Computed values

compound	case	theory	O-H distance (breaking bond) [Å]	O-H Mayer bond order (breaking bond)	Ru-O distance (forming bond) [Å]	Ru-O Mayer bond order (forming bond)	Ru-H distance (forming bond) [Å]	Ru-H Mayer bond order (forming bond)
transition state of the gas-phase oxidative addition Ru(chd)(CO)2 + H2O → RuH(chd)(OH)(CO)2	singlet path; chd: 1,3-cyclohexadiene	ωB97X-D3(BJ)	1.56	0.24	2.14	0.62	1.59	0.62